formula  case  functional  atoms-in-molecules (AIM) charge on Co in the ground state [e]  Bader charge on Co in the core-hole state, including the charge of the hole [e]  m_spin at the Co site (ground state) [μ_B]  μ_spin(Co) with the core hole [μ_B]
clean Co(0001)  surface Co atom (bonded to 9 Co, and to O of the adsorbate; 0.2 Å above the adsorbate-free surface's top heavy atom) beside intact adsorbed MeOH, coverage 1.19 per nm²  r2SCAN on r2SCAN+rVV10 geometries  0.16  0.05  1.88  0.58